1. aqueous conversion of [PbCl4(H2O)]²⁻ (roughly square pyramidal, singlet) to [PbCl4]²⁻ (seesaw, singlet), any H2O consumed or released counted as liquid water: ωB97M-V/SMD//B3LYP-D4 with no outer waters (remark: not checked against measurements) standard Gibbs energy difference (products − reactants) at 25 °C -22.1 kJ/mol
2. the aqueous conversion of [Zn(C3H6NO3)(H2O)4]⁺ (octahedral, singlet, ligand bound by 1 amine N and 1 carboxyl O, protonated at alcohol O) to [Zn(C3H6NO3)(H2O)3]⁺ (square pyramidal, singlet, ligand bound by 1 amine N and 1 carboxyl O, protonated at alcohol O), balanced by liquid water; ligand, in any protonation state: L-serinate: PBE0-D3(BJ)/SMD//B3LYP-D4 with no outer waters (remark: not checked against measurements) standard Gibbs energy difference (products − reactants) at 25 °C 0.6 kJ/mol
3. the aqueous conversion of [Hg(H2O)6]²⁺ (octahedral, singlet) to [Hg(H2O)7]²⁺ (capped octahedral, singlet), balanced by liquid water: LC-ωPBE-D3(BJ)/SMD//B3LYP-D4 with no outer waters (remark: not checked against measurements) standard Gibbs energy difference (products − reactants) at 25 °C 9.9 kJ/mol
4. the aqueous conversion of [Cu(NH3)3(H2O)2]²⁺ (square pyramidal, doublet) to [Cu(NH3)3(H2O)3]²⁺ (octahedral, doublet), balanced by liquid water: ωB97M-V/SMD//B3LYP-D4 with no outer waters (remark: not checked against measurements) standard Gibbs energy difference (products − reactants) at 25 °C 2.5 kJ/mol
5. aqueous conversion of [WO(O2)3]²⁻ (roughly pentagonal bipyramidal, singlet, ligand bound by 6 O) to [WO(HO2)(O2)2(OH)]²⁻ (pentagonal bipyramidal, singlet, ligand bound by 5 O, protonated at O), balanced by liquid water; ligand, in any protonation state: peroxide: r²SCAN-D4/SMD//B3LYP-D4 with no outer waters (remark: not checked against measurements) standard Gibbs energy difference (products − reactants) at 25 °C 13.9 kJ/mol
6. the aqueous conversion of [NiF(OH)(H2O)4] (octahedral, triplet) to [NiF(OH)(H2O)3] (square pyramidal, triplet), balanced by liquid water: LC-ωPBE-D3(BJ)/SMD//B3LYP-D4 with no outer waters (remark: not checked against measurements) standard Gibbs energy difference (products − reactants) at 25 °C 5.3 kJ/mol
7. aqueous conversion of [Ni(C2F3O2)(H2O)5]⁺ (octahedral, triplet, ligand bound by 1 carboxyl O) to [Ni(C2F3O2)(H2O)4]⁺ (octahedral, triplet, ligand bound by 2 carboxyl O), balanced by liquid water; ligand, in any protonation state: trifluoroacetate: ωB97M-V/SMD//B3LYP-D4 with no outer waters (remark: not checked against measurements) standard Gibbs energy difference (products − reactants) at 25 °C 19.7 kJ/mol
8. aqueous conversion of [Cu(H3SiO4)(OH)(H2O)3] (square pyramidal, doublet, ligand bound by 1 O, protonated at O ×3) to [Cu(H3SiO4)(OH)(H2O)2] (square planar, doublet, ligand bound by 1 O, protonated at O ×3), balanced by liquid water; ligand, in any protonation state: silicate: ωB97M-V/SMD//B3LYP-D4 with no outer waters (remark: not checked against measurements) standard Gibbs energy difference (products − reactants) at 25 °C 1.7 kJ/mol